First-principles data

Crystal & Space group & Functional & Net moment [μB per atom] \\
\hline
ScAlO3 & R-3, rhombohedral & HSE06+D3 & 0.00 \\